Computed values

crystal & space group & functional & computed band gap [eV] \\
\hline
Ag2 Be1 S4 Sn1 & No. 121 & HSE06 & 1.5 \\